DFT results

r2SCAN run on 4H-silicon carbide, S_C-N_C complex, 4H polytype, charge +1, Cs symmetry, local vibrational mode: the 2nd highest of 2, in a phonon gap (remark: its lab check passed, but had no case like this) finished: harmonic vibrational wavenumber = 661 cm^-1, harmonic frequency calculated in the 96-atom host supercell with one k-point = 646 cm^-1, ν̃_harm (¹⁴N → ¹⁵N at the defect's N) = 648 cm^-1, wavenumber ν̃ in the harmonic approximation (Si-30 replacing one Si-28 atom 1.87 Å away from the defect's N) = 659 cm^-1
r2SCAN+rVV10 run on W (110), bare, reaction [C2H5O]* + HfCp2Me2 → Me* + [C2H5O]Hf(C5H5)2Me (HfCp2Me2 = bis(cyclopentadienyl)dimethylhafnium) at a full inhibitor layer of ethanol (bound by EtOH → C2H5O* + ½ H2; 6.7 per nm²), less one molecule per cell,, 1.48 nm² cell (remark: an inhibitor lifts off the surface, over an unknown barrier; includes a rearrangement of the surface; the reference layer relaxed to a lower form) finished: Bader partial charge on the reacting W atom in the transition-state structure = 0.03 e, Bader partial charge on the reacting O atom in the transition-state structure = -1.25 e, Bader partial charge on the reacting Hf atom in the transition-state structure = 2.28 e, Bader partial charge on the reacting C atom in the transition-state structure = -0.38 e